Calculated properties

With RPBE on r2SCAN+rVV10 geometries, we obtain for a short-circuited capacitor of tetragonal P42/nmc HfO$_2$(100) with Ti-terminated TiN(111) electrodes (8 cation planes thick, clamped to the polar phase's lattice, pseudocubic indices, fourfold axis in the plane along the polar phase's long axis, rock-salt TiN strained to fit the film, abrupt single-domain model) (remark: not checked against measurements) a magnitude of the film's internal electric field along the surface normal of 0.0 MV/cm.